LaNi<sub>4</sub>Zn<sub>2</sub> (I4/mmm, No. 139)
functional: DFT (PBEsol)
D(E) averaged from about 0.2 eV below to about 0.2 eV above E<sub>F</sub>: 0.711 states/eV per atom
Hill shear modulus: 45.19 GPa
aggregate Young's modulus Y (VRH): 121.6 GPa
c<sub>11</sub>: 193.8 GPa
c<sub>12</sub>: 115.1 GPa
c<sub>13</sub>: 91.97 GPa

Mg<sub>2</sub>YAg, thin film exposing the (110) face, thickness t ≈ 7 Å
functional: r2SCAN meta-GGA
D(E) averaged from about 0.2 eV below to about 0.2 eV above E<sub>F</sub>: 0.812 states/eV per atom

Zr3ZnO (Cmcm), (110) surface, 6.5 Å film
functional: DFT (PBEsol)
D(E) averaged from about 0.2 eV below to about 0.2 eV above E<sub>F</sub>: 1.096 states/eV per atom

TaMn<sub>2</sub>B<sub>4</sub> (Immm, No. 71), (010) surface plane, 6.2 Å thick film
functional: DFT (PBEsol)
D(E) averaged from about 0.2 eV below to about 0.2 eV above E<sub>F</sub>: 0.496 states/eV per atom
spin polarisation near the Fermi level: -0.87 %
largest atomic spin magnetic moment: 2.428 Bohr magnetons

BaPtIn3 (P4/nmm), (100) surface, 7.2 Å film
functional: DFT (PBEsol)
D(E) averaged from about 0.2 eV below to about 0.2 eV above E<sub>F</sub>: 0.683 states/eV per atom

CoNi3Cu2, (0001) film, about 12 Å thick
functional: DFT (PBEsol)
D(E) averaged from about 0.2 eV below to about 0.2 eV above E<sub>F</sub>: 1.233 states/eV per atom
spin polarisation near the Fermi level: -72.93 %
largest atomic spin magnetic moment: 1.780 Bohr magnetons

Pd<sub>4</sub>BiAs<sub>3</sub> (Imm2, No. 44), (010) surface plane, 18.0 Å thick film
functional: optB88-vdW
D(E) averaged from about 0.2 eV below to about 0.2 eV above E<sub>F</sub>: 0.523 states/eV per atom

AuIn<sub>2</sub>Sn<sub>2</sub>Sb (R-3m, No. 166), (11-20) surface plane, 10.8 Å thick film
functional: r2SCAN+SOC
remark: doubtful
D(E) averaged from about 0.2 eV below to about 0.2 eV above E<sub>F</sub>: 0.485 states/eV per atom

CoPdSb<sub>2</sub> (P-3m1, No. 164), (10-10) surface plane, 13.7 Å thick film
functional: r2SCAN meta-GGA
D(E) averaged from about 0.2 eV below to about 0.2 eV above E<sub>F</sub>: 0.596 states/eV per atom

SrCaInN (Cmcm, No. 63), (001) surface plane, 14.8 Å thick film
functional: HSE06 hybrid DFT
D(E) averaged from about 0.2 eV below to about 0.2 eV above E<sub>F</sub>: 0.251 states/eV per atom

Zr<sub>4</sub>CoGa (P4/mcc, No. 124), (101) surface plane, 8.3 Å thick film
functional: HSE12s
D(E) averaged from about 0.2 eV below to about 0.2 eV above E<sub>F</sub>: 0.906 states/eV per atom

Ti<sub>6</sub>RhCu (I4/mmm, No. 139), (100) surface plane, 4.3 Å thick film
functional: HSE06 hybrid DFT
D(E) averaged from about 0.2 eV below to about 0.2 eV above E<sub>F</sub>: 0.800 states/eV per atom

MgGa<sub>12</sub> (Im-3, No. 204), (001) surface plane, 11.6 Å thick film
functional: mTASK
D(E) averaged from about 0.2 eV below to about 0.2 eV above E<sub>F</sub>: 0.365 states/eV per atom

BaPt<sub>2</sub>As<sub>2</sub> (I4/mmm, No. 139), (100) surface plane, 4.5 Å thick film
functional: r2SCAN meta-GGA
D(E) averaged from about 0.2 eV below to about 0.2 eV above E<sub>F</sub>: 0.850 states/eV per atom

Y<sub>2</sub>CuGa (Fm-3m, No. 225), (110) surface plane, 12.3 Å thick film
functional: DFT (PBEsol)
remark: doubtful
D(E) averaged from about 0.2 eV below to about 0.2 eV above E<sub>F</sub>: 0.717 states/eV per atom

Ca<sub>2</sub>Ir<sub>2</sub>InSn<sub>3</sub> (Cm, No. 8)
functional: DFT-LDA
D(E) averaged from about 0.2 eV below to about 0.2 eV above E<sub>F</sub>: 0.408 states/eV per atom